DFT results

Within r2SCAN+rVV10, Pca2₁ Hf0.5Zr0.5O2 with an uncompensated oxygen-vacancy concentration of 1.56% of the O sublattice (unstressed, one Hf16Zr16O63 SQS, uniform polarization inversion, polar → tetragonal → reversed polar) (remark: not checked against measurements) is found to have an energy barrier for polarization reversal of 61.1 meV per formula unit, a total energy change on polarization reversal with the dopant configuration frozen of -0.3 meV per formula unit and a spontaneous polarization P_s (half the switched charge along c) of 54.8 μC/cm².
Within B3LYP-D4/C-PCM, the cleavage of the Si–N bond by aqueous F⁻ in the Si(NH2)3-NHSi(CH3)3 cluster model of SiCN (3 extra explicit H2O, [etchant] = 1 M, associative pathway) (remark: this method missed its lab check; ωB97M-V's Si-N barriers are far below those from measured etch rates) is found to have a Gibbs free energy rise ΔG (25 °C, between the two barrier-defining points of ωB97M-V) of 93.5 kJ mol⁻¹.